Calculated properties

Task: estimate the HSE06 result for PdPtTe3 (space group R-3).
Answer: theoretical band gap 0.00 eV

Task: estimate the r2SCAN result for Hf2CoGe2 (space group C2/m).
Answer: mean interband ε2 from 800 to 2500 nm 29

Task: estimate the r2SCAN result for SrSbF5 (space group Pbcm).
Answer: mean electron mass 0.74 m_e

Q: What does HSE06 give for Cl4CsKTl2 (space group P2/m)?
A: The theoretical least direct gap is 4.27 eV, the theoretical band gap with spin-orbit coupling is 3.93 eV and the theoretical least direct gap with spin-orbit coupling is 4.07 eV.